First-principles data

crystal & case & theory & scissile Ru–F bond distance [Å] & Mayer bond order for the ruthenium–fluorine bond that undergoes cleavage in the reaction & scissile Al–H bond distance [Å] & Mayer bond order for the aluminum–hydrogen bond that undergoes cleavage in the reaction & Ru–H separation for the bond created by the reaction [Å] & Ru–H Mayer BO (bond made in the reaction) \\
\hline
product complex for the gas-phase ligand-exchange reaction RuHF4 + AlH3 → RuH2F3 + AlH2F & quartet electronic state & ωB97X-V & 2.04 & 0.39 & 3.11 & 0.00 & 1.66 & 0.82 \\